Simulation summary

[r2SCAN] tetragonal MnPb₂O₄ (space group No. 135): maximum atomic magnetic moment μ_max = 2.52 μB, magnetization = 0.00 T, magnetic energy difference ΔE = E_other − E_FM (lowest-energy other order) = -5 meV per magnetic atom